Calculated properties

Compound  Symmetry  Case  Method  Remark  Ionization energy [eV]
AgCd2GaSe4(1 0 1)  I-42m  top layer half a layer of Ag, then Se, from the bulk band edges  r²SCAN+rVV10  -  5.7
BiAsTe3(1 0 -2)  P2_1/m  top layer Te, then BiTe, As and Te, from the bulk band edges  r²SCAN+rVV10  -  5.2
Cu2WO5(1 0 -1)  C2/m  top layer O, then O, from the bulk band edges  DFT-HSE06  -  8.1
TaNbO4  C2/m  (100) surface, ending in O over Nb, from the bulk band edges  DFT-r2SCAN  -  4.0
Sc2O3  R-3c  (10-11) surface, ending in O over Sc, from the bulk band edges  DFT-HSE06  -  7.4
GaNbO4(0 0 1)  C2/m  top layer 2 O, then Ga, from the bulk band edges  DFT-r2SCAN  -  7.5
SrMnSeO6(11-20)  P312  top layer O, then O and O, from the bulk band edges  r²SCAN+U  -  7.5
SrSmCuS3(1 0 1)  Pnma  top layer Cu, then half a layer of S and S, from the bulk band edges  DFT-HSE06  4f levels left out  6.3
CaAl2As2O7  R32  (10-14) surface, ending in O over Al, O and O, from the bulk band edges  DFT-HSE06  -  6.8
Sr2P2S6  P21/c  (100) surface, ending in S over S and Sr, from the bulk band edges  DFT-HSE06  -  6.5
ordered Hg0.5Cd0.5Te(01-18)  R3m  top layer HgCdTe2, then HgCdTe2, from the bulk band edges  DFT-HSE06  -  5.4
Cu2Ga2Te3Se  C2  (110) surface, ending in Se over Ga, from the bulk band edges  r²SCAN+rVV10  -  5.0
SrRh2F11  I4/mcm  (101) surface, ending in F over F and F, from the bulk band edges  DFT-HSE06  -  8.8
Ba3SrMo4O16(0 1 1)  P1  top layer 2 O, then 2 O and Ba2Mo2, from the bulk band edges  DFT-r2SCAN  -  7.2
MgBe2N2(0001)  P-3m1  top layer Be, then N, from the bulk band edges  DFT-r2SCAN  -  4.6
Ba2SeO5(1 0 0)  I4mm  top layer 2 O, then Ba2SeO, from the bulk band edges  DFT-r2SCAN  -  6.0
Li3TaO4(0 0 1)  P2/c  top layer Li3TaO4, then Li3TaO4, from the bulk band edges  DFT-r2SCAN  -  7.0
AlVO3(0 0 1)  P-1  top layer V, then 3 O, from the bulk band edges  r²SCAN+U  -  4.4
Ba4Si3Br2(1 0 -1)  P2_1/c  top layer Ba, then Ba and Br, from the bulk band edges  r²SCAN+rVV10  -  1.9
Ba2Sb3(0 1 0)  P2_1/c  top layer Sb, then Sb (out of BaSb), Ba (out of BaSb) and Sb, from the bulk band edges  r²SCAN+rVV10  -  3.7
Sr2ZnHfS5(1 0 0)  Cmc2_1  top layer half a layer of Sr2ZnHfS5, then Sr2ZnHfS5, from the bulk band edges  DFT-HSE06  -  5.5
Na2Ni(SO4)2·4H2O(0 1 0)  P2_1/c  top layer O, then O, S (out of SO), OH, O (out of SO), H, OH and Na, from the bulk band edges  DFT-HSE06  -  10.1
rhabdophane-type NdPO4(10-10)  -  top layer 2 O, then NdP, from the bulk band edges  DFT-HSE06  4f levels left out  8.6
Y2O2(O2)  C2/m  (1 1 -1)-oriented surface, top layer O, then O and Y, from the bulk band edges  DFT-r2SCAN  -  5.8